Calculated properties

r2SCAN gives ordered Sr0.5Ca0.5I2 in Cmmm, No. 65 a mean high-frequency relative permittivity of 3.305 and a mean long-wavelength refractive index of 1.818. r²SCAN+D4 gives orthorhombic lanthanum indate in Pnma, No. 62 a mean high-frequency relative permittivity of 4.479 and a mean long-wavelength refractive index of 2.116. PBEsol gives RbKAuAs in Ama2, No. 40 (remark: doubtful) a mean high-frequency relative permittivity of 7.293 and a mean long-wavelength refractive index of 2.701. PBEsol+D3(BJ) gives BaSeI in Immm, No. 71 a mean high-frequency relative permittivity of 4.164 and a mean long-wavelength refractive index of 2.041. PBEsol gives CdZnSnSe4 in I-4, No. 82 (ε_biax = +1% in the (001) plane) (remark: doubtful) a mean high-frequency relative permittivity of 8.718 and a mean long-wavelength refractive index of 2.953. r²SCAN+D4 gives KMgPCl6 in P312, No. 149 (ε_biax = +1.2% in the (10-10) plane) a mean high-frequency relative permittivity of 3.066 and a mean long-wavelength refractive index of 1.751. BLYP gives AgAlTeSe in I212121, No. 24 (remark: doubtful) a mean high-frequency relative permittivity of 7.644 and a mean long-wavelength refractive index of 2.765. r2SCAN gives GaAlS3 in Cc, No. 9 a mean high-frequency relative permittivity of 4.947 and a mean long-wavelength refractive index of 2.224. r2SCAN gives Be3ZnSe4 in P-43m a mean high-frequency relative permittivity of 5.774, a mean long-wavelength refractive index of 2.403 and a signed birefringence (n_ε − n_ω) of 0.000. SOGGA gives orthorhombic silver aluminate (shear strain of +3.6% between the [001] and [010] directions) (remark: doubtful) a mean high-frequency relative permittivity of 4.509 and a mean long-wavelength refractive index of 2.123. r2SCAN gives Lu3AgO6 in P2/m, No. 10 (remark: doubtful) a mean high-frequency relative permittivity of 5.441 and a mean long-wavelength refractive index of 2.333. PBEsol predicts that Mg2SnPbS2Se2 in Cm, No. 8 (+2% [001] uniaxial strain) (remark: doubtful) has a mean high-frequency relative permittivity of 10.82 and a mean long-wavelength refractive index of 3.289. PBEsol predicts that lutetium niobate in C2/m, No. 12 has a mean high-frequency relative permittivity of 4.394 and a mean long-wavelength refractive index of 2.096. SOGGA predicts that MgHfSiO5 in Cc, No. 9 (pressure: 12 GPa) has a mean high-frequency relative permittivity of 3.470 and a mean long-wavelength refractive index of 1.863. HLE16 gives Al4GaN5 in Immm a mean high-frequency relative permittivity of 5.265 and a mean long-wavelength refractive index of 2.295. r2SCAN predicts that ordered Na2AgBr0.5Cl2.5 in Cmmm, No. 65 has a mean high-frequency relative permittivity of 3.142 and a mean long-wavelength refractive index of 1.772.